crystal  symmetry  case  functional  remark  result  expt.
Bi₂InSbTe₆  -  2D slab  LAK  doubtful  electron affinity 4.35 eV  -
Ga₃As₂Sb (010) surface  Imm2, No. 44  slab thickness = 6.2 Å  PBEsol  -  work function 4.72 eV  -
HfGeO4  C2/c  V substituting for Hf, 1 in 4  PBE  -  largest spin moment on one atom 0.879 μB  -
Ga₄BAs₅  R3m, No. 160  -  PBEsol  -  calculated band gap 0.00 eV  -
B2 CsCl (110) surface  -  slab thickness = 11.5 Å  HSE06@PBE  -  calculated smallest direct gap 5.644 eV  bulk CsCl (Pm-3m): band gap 8.3 eV
Tl₂O  R3̄m, No. 166  2D slab, layer count 4  PBE+D3(BJ)  -  ionization energy 4.56 eV  -
Sr₂ZrSnO₆  I4/m, No. 87  Ba_Sr, substitution level 1/6  PBE  -  lattice constant a 5.816 Å; lattice constant c 8.354 Å; mean distance from the doped site to its 8 nearest neighbours 2.827 Å; change in volume per atom 1.077 %  -
Lu₂NbVO₈  I4̄, No. 82  -  RPBE  -  calculated widest gap near the Fermi level 2.774 eV; calculated gap between filled and empty levels 2.774 eV  -
Ga₃P₂As  Cm, No. 8  V_Ga⁰ (site 4 of 6), calculated in a cell of 36 atoms  SCAN  -  net spin moment of the cell 1 μB; largest spin moment on one atom 0.178 μB  -
ZrNF (001) surface  P2₁/c, No. 14  slab thickness = 5.3 Å  HSE06@PBE  -  ionization energy 3.58 eV  -
Li₅In₄ (101̄0) surface  P3̄m1, No. 164  slab thickness = 8.2 Å  PBEsol  doubtful: the cells may differ in a second way, such as a distortion that only some of them made, so their differences needn't come from the stated change  surface energy 0.70 J/m2  -
HfSeS  P3m1, No. 156  Ga_Hf (site 1 of 2), substitution level 1/8  PBE  doubtful: it includes the strain energy of another functional's geometry  substitution energy 4.19 eV  -